r²SCAN+rVV10 gives Br1 Cl1 F1 Rb3 [P2$_1$/m] a volume of 32 Å³/atom.
r²SCAN+rVV10 gives C2HAg2ClN2S2 [P21/c] a distance to the next valence band of 0.00 eV.
r²SCAN+rVV10 predicts that SI2O6 [C2/c] has an electrons per atom (filled shells, S 3p) of 1.2, a band centre from the valence band top (filled shells, S 3p) of -6.63 eV, an electrons per atom (filled shells, I 5p) of 3.3, a band centre from the valence band top (filled shells, I 5p) of -3.17 eV, an electrons per atom (filled shells, O 2p) of 4.8 and a band centre from the valence band top (filled shells, O 2p) of -3.48 eV.
DFT-r2SCAN gives LiNdGe2 [Pnma] a mean Bader charge (Li) of 0.85 e, a mean Bader charge (Nd) of 1.46 e and a mean Bader charge (Ge) of -1.15 e.
DFT-HSE06 predicts that C1 S1 Sc4 Se2 [P2/m] has a calculated band gap of 0.0 eV.
DFT-r2SCAN predicts that Sc3 Te1 [Pnma] has a formation energy of -0.6 eV/atom.
DFT-r2SCAN predicts that Cu1 Sc1 Se2 [C2/m] has a formation energy of -1.3 eV/atom.
DFT-r2SCAN predicts that Ag3 C6 Co1 N6 [P$\bar{3}$1m] has an electron mass (in the ab plane) of 2.5 m_e and an electron mass (along c) of 0.93 m_e.
r²SCAN+U predicts that Ni1 O6 Sr2 Ta1 [I4/m] has a sizes of spin moments (with spin-orbit coupling, Ni) of 1.05 μB.
r²SCAN+rVV10 shifted to the HSE06 gap gives Br12 C1 Zr6 [R$\bar{3}$] a refractive index at long wavelengths of 2.94, an electronic permittivity of 8.62, a refractive index at 589 nm of 2.54, a birefringence at long wavelengths of 0.015, a birefringence at 589 nm of 0.313 and an onset of direct absorption at 1 per μm of 0.93 eV.
DFT-r2SCAN predicts that Na3Tl(PO4)2 [C2/m] has a mean Bader charge (Na) of 0.89 e, a mean Bader charge (Tl) of 1.78 e, a mean Bader charge (P) of 3.85 e and a mean Bader charge (O) of -1.52 e.
r²SCAN+rVV10 gives Ca3ScTe4 [Cmmm] a mean Bader basin volume (Ca) of 14.5 Å³, a mean Bader basin volume (Sc) of 13.3 Å³ and a mean Bader basin volume (Te) of 45.5 Å³.